DFT results

1. intermetallic Co5Ga8 in P4/mmm, no. 123: r²SCAN (remark: the magnetic order is undecided) net moment 0.06 μB/atom
2. Mo3PN4 in P63/mcm, no. 193: r2SCAN+rVV10 net moment 0.00 μB/atom
3. strontium lanthanum scandium nitride Sr3LaScN4 in Cm, no. 8: r²SCAN net moment 0.00 μB/atom
4. neodymium sulfide NdS2 in Pnma, no. 62: r²SCAN (remark: 4f moments left out) net moment 0.00 μB/atom
5. AgFeO(SeO3) in P212121, no. 19: r2SCAN+U+rVV10 net moment 0.00 μB/atom
6. InRuO4 in Cmmm: r²SCAN net moment 0.00 μB/atom
7. Th2SnO2 in I4/mmm: r²SCAN net moment 0.00 μB/atom
8. copper zinc nickel oxide CuZnNiO3 in P-1, no. 2: r2SCAN+U net moment 0.00 μB/atom
9. copper indium oxide Cu5InO4 in P2/c, no. 13: r²SCAN net moment 0.00 μB/atom
10. niobium silicide Nb4Si3 in C2/c, no. 15: r²SCAN net moment 0.00 μB/atom
11. K8SrCaW4ReO20(AsO4) in P1, no. 1: HSE net moment 0.00 μB/atom
12. vanadium nickel silicide VNiSi2 in Pnma, no. 62: r²SCAN net moment 0.00 μB/atom